When the Ag-Au-Sn compound AgAu3Sn [#63] is calculated with r2SCAN, the density of states at the Fermi level is 0.27 per eV per atom. When manganese cobalt germanide (Mn3Co4Ge) [#139] is calculated with r2SCAN, the R at λ = 450 nm is 54 %, the R at λ = 550 nm is 52 %, the R at λ = 633 nm is 42 % and the R at λ = 650 nm is 40 %. We ran r2SCAN on EuIrSiN [#129] and found that its Si–N nearest-neighbor distance is 1.71 Å, its Ir–Si nearest-neighbor distance is 2.36 Å and its Eu–N nearest-neighbor distance is 2.39 Å. We ran r2SCAN on Sr2Rh2As2N [C2/m] and found that its mean Bader atomic volume of strontium is 18.4 Å³, its mean Bader atomic volume of rhodium is 18.8 Å³, its mean Bader atomic volume of arsenic is 25.6 Å³ and its mean Bader atomic volume of nitrogen is 13.7 Å³.